monoclinic ordered Hf0.5Ti0.5 (#12); PET-MAD-S 1.6 (machine-learned potential); mixing enthalpy (reference states: Hf and Ti, both in space group P63/mmc): 44.28 meV per atom
orthorhombic ordered Hf0.25Ti0.75 (#44); PBE (remark: doubtful: it includes the strain energy of another functional's geometry); mixing enthalpy (reference states: Hf and Ti, both in space group P63/mmc): 34.62 meV per atom
orthorhombic ordered Hf0.75Ti0.25 (#44); PBEsol (remark: doubtful: it includes the strain energy of another functional's geometry); mixing enthalpy (reference states: Hf and Ti, both in space group P63/mmc): 27.27 meV per atom